First-principles data

Crystal & Symmetry & System & Method & Result \\
\hline
Rb4OBr2 & I4/mmm & - & HSE06 + spin-orbit coupling & ratio of a-axis electrical conductivity to relaxation time at 900 K without doping 0.00034 ×10¹⁸ per Ω m s; σ$_c$/τ (undoped, 900 K) 0.00020 ×10¹⁸ per Ω m s \\
Rb2LiFeF6 & Fm-3m & - & r2SCAN+U and HSE06 & highest polar longitudinal optical phonon frequency 512 cm^-1 \\
Cl4 Mg1 Na2 & Pbam & - & r2SCAN & specific heat at constant volume at 298 K 0.776 J/(g K) \\
Ba2 N5 Nb1 W1 & Cmc2$_1$ & temperature: 300 K & r2SCAN & lattice thermal conductivity κ$_L$ of an individual 100 nm crystallite along the a axis 5.4 W/mK; intragranular κ$_{lat}$ along the b axis (grain size 100 nm) 1.1 W/mK; intragrain lattice thermal conductivity along c for a grain size of 100 nm 1.4 W/mK \\